DFT results

| formula | symmetry | system | functional | remark | result |
|---|---|---|---|---|---|
| trigonal GeInLaN2O2 | P3m1 | - | HSE06 | doubtful | hole effective mass (harmonic mean over directions) 1.543 mₑ |
| orthorhombic Cd4Se7TeZn4 | Pmm2 | - | MS0 | - | hole effective mass (harmonic mean over directions) 0.248 mₑ |
| tetragonal MgPb3S4 | P4/mmm | +1% biaxial strain parallel to (001) | SCAN | - | hole effective mass (harmonic mean over directions) 0.150 mₑ; energy relative to the unstrained structure 2.082 meV atom⁻¹; average of the two in-plane principal stresses (tension taken as positive) 1.329 GPa |
| trigonal Bi2CaO6 | P-31m | +1% biaxial strain parallel to (10-10) | HSE06 | - | hole effective mass (harmonic mean over directions) 3.960 mₑ; energy relative to the unstrained structure 1.010 meV atom⁻¹; average of the two in-plane principal stresses (tension taken as positive) 1.345 GPa |